Calculated properties

MACE-MPA-0 (machine-learned potential) predicts that ZnMgSe$_{2}$ (space group R-3m, #166) has an E$_{f}$ of -0.8 eV per atom.